| formula | space group | case | theory | remark | density of electronic states g(E) within roughly 0.4 eV on either side of the Fermi level [states/eV per atom] |
|---|---|---|---|---|---|
| 2H-niobium diselenide | P6$_{3}$/mmc, #194 | point defect Pd$_{Nb}$, substituted fraction x = 1/8 | r2SCAN | doubtful: the cells may differ in a second way, such as a distortion that only some of them made, so their differences needn't come from the stated change | 0.460 |